According to rev-vdW-DF2, an ordered monolayer of the sulfonic acid C4H10O3S (R-SO3H → RSO3* + H*, R = butyl, H* on a surface anion) on uncoated beta-Ga2O3(010) (surface density 4.37 molecules per nm², 3 in each cell) has a number of gauche dihedrals in the tail chains of 0 per cell, an average number of bonds anchoring the adsorbate to the surface of 1.33 per molecule and an average adsorbate–substrate bond length d(O–Ga) of 1.97 angstrom.
According to rev-vdW-DF2, an ordered monolayer of the alkyne C6H10 (Ge-H* + R-C≡CH → Ge-CH=CHR*, R = butyl) on Ge(111), with one H on each top Ge atom (3.61 molecules per nm², 1 per cell) has a number of gauche dihedrals in the tail chains of 0 per cell, an average number of bonds anchoring the adsorbate to the surface of 1 per molecule and an adsorbate–surface C–Ge bond length of 1.96 angstrom.